{"compound": "amorphous La60Zr40 oxide", "method": "r²SCAN+rVV10", "remark": "a learned potential made the glass", "minimum thermal conductivity at room temperature (Cahill-Pohl model) [W/m·K]": 0.84, "glass-limit thermal conductivity from Cahill's formula for T ≫ Θ_D [W/m·K]": 0.93, "speed of sound (longitudinal) [km s⁻¹]": 5.03, "S-wave velocity [km s⁻¹]": 2.58}